Simulation summary

## intermetallic LaSc2Rh9 (C2/m), substitutional Co impurity at the Rh site (12-fold site), 1-in-27 replacement
N12 results
density of states within about 0.4 eV of the Fermi level: 1.047 states/eV per atom
spin polarisation near the Fermi level: -4.61 %
net spin moment of the cell: 1.307 μB
largest spin moment on one atom: 1.024 μB

## C15 LaRh2 (Fd-3m), Ag substituting for Rh, 1 in 16
optPBE-vdW results
remark: doubtful: the average over energy may be far from the value at the Fermi level itself, and can even change the other way
density of states within about 0.4 eV of the Fermi level: 0.623 states/eV per atom